r2SCAN+rVV10 predicts that NaMgSb (F-43m) has a bulk modulus of 36 GPa. HSE06 gives ordered Zr0.25Ti0.75O2 (C2/c) a theoretical minimum vertical gap between the valence and conduction bands of 4.02 eV. r2SCAN predicts that YF3 (P-3c1) has a bulk modulus of 137 GPa. r2SCAN+rVV10 gives wurtzite-derived Zn2SbN3 (Cmc21) a mass per unit volume of 6.38 g/cm^3, an E_hull (compound itself excluded from the hull) of 52 meV/atom and a cohesive energy of 3.43 eV/atom. r2SCAN predicts that ZnAl4P2Se4 (C222) has a net magnetization of 0.00 μ_B/atom. r2SCAN predicts that ScNi3 (P63/mmc) (remark: the magnetic order is undecided) has a net magnetization of 0.14 μ_B/atom. r2SCANh gives EuSc22HfTe12Se24 (Pmm2) a r2SCANh band gap of 0.68 eV. r2SCAN predicts that Au4Ge3P5 (P1) has a net magnetization of 0.00 μ_B/atom. r2SCAN+rVV10 gives Cu3In2GaSe6 (C2) a formation energy per atom of -0.54 eV/atom. r2SCAN+rVV10 gives WRe3ON7H4 (Pm) a formation energy per atom of -0.51 eV/atom. r2SCAN gives the (110) surface plane of Cu8HfTa7O24 (P2) a specific surface energy of 0.70 J m⁻². r2SCAN gives the (010) surface of Ag2HgSiO4 (Fmm2) an ionization potential of 6.17 eV.